Calculated properties

Within r²SCAN, Mo at the (11-22)[1-100] symmetric tilt grain boundary in hcp Ru (solute coverage 1.06 atoms/nm²) (remark: this method missed its lab check) is found to have a strongest-binding-site segregation energy, relative to the most stable site in bulk Ru (negative if bound) of -0.15 eV.